| crystal | symmetry | theory | remark | result |
|---|---|---|---|---|
| CsRu(CN)3 | P4bm | DD-r2SCANH with spin-orbit coupling | - | calculated bandgap energy 4.65 eV |
| Ba3WC3 (11-22) surface | P6_3 | r²SCAN | perhaps lowered by a distortion | surface energy per unit area 0.37 J m-2 |